Ga2Ni3Ge in P6/mmm was studied in r2SCAN, where its density equals 7.75 g/cm3, its decomposition energy ΔE_d (compound minus competing phases) equals 40 meV/atom, its cohesive energy (E_coh) equals 4.24 eV/atom and its Fermi-level density of states equals 0.53 per eV per atom.